Compound; Case; Theory; Remark; ΔEB(O 1s, initial state) with respect to the pristine-film O average [eV]; Defect-induced initial-state shift in the O 1s binding energy of the same atom [eV]
amorphous In2O3; "O atom (bonded to 4 In; 2.81 Å from the defect) at an O vacancy holding two H (charge +2; as one H on metal and a hydroxyl; the missing O was bonded to 4 In; nearest metals In at 1.9 Å, In at 2.2 Å, In at 2.3 Å, In at 2.5 Å and In at 3.7 Å)"; r²SCAN; "not checked against measurements; a learned potential made the glass; without the cell's charged background, about 0.2 eV higher per unit of positive charge; with the core hole its sign may differ"; 0.39; 0.17